DFT results

an isolated pair of neutral V and Os atoms, lowest electronic state found, relative to the separate atoms by scalar-relativistic LDA (remark: not checked against measurements) -> interaction energy (0.7 Å apart) 668.1 eV, interaction energy (0.8 Å apart) 373.6 eV, interaction energy (0.9 Å apart) 212.7 eV